r²SCAN gives a Ca atom occupying a Sr lattice site (site 2 of 2) in trigonal Al2TaSr3O9 (P-3m1) (substitution level 1/9) a lattice parameter a of 5.444 Å, a cell parameter along the c axis of 6.712 Å, a mean distance between the dopant and its 12 nearest neighbours of 2.717 Å and a ΔV_atom/V_atom of -0.523 %.
HSE06 predicts that trigonal AlSiO3 (P-31m) has a lattice parameter a of 4.708 Å, a cell parameter along the c axis of 5.590 Å, a density of 3.190 g cm⁻³, a mean nearest-neighbour distance of 1.706 Å and a shortest interatomic contact of 1.659 Å.
r²SCAN predicts that a F atom occupying an O lattice site (next to 2 Bi and 1 In) in monoclinic BiInO4 (P2/c) (substitution level 1/16) has a lattice parameter a of 4.974 Å, a unit-cell edge length b of 5.912 Å, a cell parameter along the c axis of 5.446 Å, a mean distance between the dopant and its 3 nearest neighbours of 2.302 Å and a ΔV_atom/V_atom of 2.195 %.
rVV10 gives monoclinic HfIn2Se3 (P2_1/m) a lattice parameter a of 8.193 Å, a unit-cell edge length b of 3.915 Å and a cell parameter along the c axis of 10.70 Å.
HSE06 gives YLuO3 (Cm) a lattice parameter a of 13.83 Å, a unit-cell edge length b of 3.445 Å and a cell parameter along the c axis of 8.503 Å.
r²SCAN predicts that an Al atom occupying a Mg lattice site in tetragonal Pd2Mg4Ca (P4_2/mnm) (substitution level 1/16) has a lattice parameter a of 8.114 Å, a cell parameter along the c axis of 4.414 Å, a mean distance between the dopant and its 9 nearest neighbours of 2.854 Å and a ΔV_atom/V_atom of -1.230 %.
r²SCAN gives a Ge atom occupying an As lattice site (8-fold site) in orthorhombic Ca6As3O2 (Fmmm) (substitution level 1/9) a lattice parameter a of 6.491 Å, a unit-cell edge length b of 6.495 Å, a cell parameter along the c axis of 23.50 Å, a mean distance between the dopant and its 8 nearest neighbours of 3.101 Å and a ΔV_atom/V_atom of 0.593 %.
r²SCAN predicts that Si substituting for Al (next to 6 Al, 2 Co, 2 Ir and 4 Ni) in IrCoNi4Al6 (Fmm2) (1 in 12) has a lattice parameter a of 5.697 Å, a unit-cell edge length b of 5.696 Å, a cell parameter along the c axis of 17.64 Å, a mean distance between the dopant and its 14 nearest neighbours of 2.640 Å and a ΔV_atom/V_atom of -0.667 %.
GGA-PBEsol predicts that tetragonal FeYB (P4/nmm) has a lattice parameter a of 3.513 Å, a cell parameter along the c axis of 7.560 Å, a density of 5.537 g cm⁻³, a mean nearest-neighbour distance of 2.277 Å and a shortest interatomic contact of 2.014 Å.
r²SCAN gives a Ga atom occupying a B lattice site in orthorhombic Ni2PdB (Cmcm) (substitution level 1/6) a lattice parameter a of 3.074 Å, a unit-cell edge length b of 8.325 Å, a cell parameter along the c axis of 6.689 Å, a mean distance between the dopant and its 9 nearest neighbours of 2.365 Å and a ΔV_atom/V_atom of 4.254 %.
r²SCAN gives a Pb atom occupying a Ge lattice site in chalcopyrite CdGeP2 (I-42d) (substitution level 1/8) a lattice parameter a of 5.794 Å, a cell parameter along the c axis of 10.97 Å, a mean distance between the dopant and its 4 nearest neighbours of 2.580 Å and a ΔV_atom/V_atom of 2.386 %.
r²SCAN gives orthorhombic Sn3Ca5H (Fmmm) a lattice parameter a of 11.56 Å, a unit-cell edge length b of 11.56 Å and a cell parameter along the c axis of 14.92 Å.